Q: What does DFT-r2SCAN give for Ba3Sb2O8 (10-11) (R-3m, #166)?
A: The surface energy σ is 0.60 J/m^2.

Task: estimate the DFT-r2SCAN result for the (20-25) surface of B6As (R-3m).
Answer: surface energy σ 2.95 J/m^2

Task: estimate the DFT-r2SCAN result for TiMnFe4 (100) (F-43m, #216).
Answer: surface energy σ 2.37 J/m^2

Q: What does r2SCAN+rVV10 give for the (111) surface of Ca3TeO6 (P21/c)?
A: The surface energy σ is 1.59 J/m^2.

Q: What does r2SCAN+rVV10 give for the (010) surface of ZnSO4·H2O (C2/c)?
A: The surface energy σ is 0.70 J/m^2.

Task: estimate the DFT-r2SCAN result for EuGa4 (110) (I4/mmm, #139).
Answer: surface energy σ 0.78 J/m^2

Q: What does DFT-r2SCAN give for V2IrB2 (210) (Pnnm, #58)?
A: The surface energy σ is 3.30 J/m^2.

Task: estimate the DFT-r2SCAN result for the (21-31) surface of Y3IrO6 (R-3).
Answer: surface energy σ 1.31 J/m^2

Task: estimate the r2SCAN+U result for MnSnF4 (100) (Cmc2_1, #36).
Answer: surface energy σ 0.31 J/m^2

Q: What does DFT-r2SCAN give for the (011) surface of W2CoB2 (Immm) (no spin)?
A: The surface energy σ is 3.98 J/m^2.

Q: What does r2SCAN+rVV10 give for MnTeS (0001) (P3m1, #156)?
A: The surface energy σ is 0.24 J/m^2.

Task: estimate the r2SCAN+rVV10 result for KCdGeAs2 (010) (P-1, #2).
Answer: surface energy σ 0.44 J/m^2

Task: estimate the r2SCAN+U result for α-PbO2-type MnF2 (010).
Answer: surface energy σ 0.61 J/m^2

Q: What does DFT-r2SCAN give for the (201) surface of ReNi (P4/mmm)?
A: The surface energy σ is 2.80 J/m^2.

Q: What does DFT-PBEsol give for perovskite CaNbO3 (210)?
A: The surface energy σ is 1.42 J/m^2.

Q: What does DFT-r2SCAN give for Ca2Zn3Sn6 (021) (Cmcm, #63)?
A: The surface energy σ is 0.67 J/m^2.

Q: What does DFT-r2SCAN give for the (100) surface of FeRh6B3 (Cmc21)?
A: The surface energy σ is 2.19 J/m^2.

Q: What does r2SCAN+rVV10 give for kesterite Cu2ZnSiTe4 (110) (remark: may be polar)?
A: The surface energy σ is 0.55 J/m^2.

Task: estimate the DFT-r2SCAN result for half-Heusler LiZnP (111) (remark: may be polar).
Answer: surface energy σ 0.72 J/m^2

Q: What does DFT-r2SCAN give for Ca3GeN3 (0001) (R-3, #148)?
A: The surface energy σ is 1.01 J/m^2.

Task: estimate the DFT-r2SCAN result for Sr3NiNb2O9 (01-12) (P-3m1, #164) (remark: may be polar).
Answer: surface energy σ 1.52 J/m^2

Task: estimate the DFT-r2SCAN result for AgGa2Te3I (010) (Cm, #8).
Answer: surface energy σ 0.32 J/m^2

Task: estimate the r2SCAN+rVV10 result for the (1-10) surface of C13H7NF4 (P-1).
Answer: surface energy σ 0.14 J/m^2

Q: What does r2SCAN+U give for murdochite-type Ni6MnO8 (210)?
A: The surface energy σ is 1.77 J/m^2.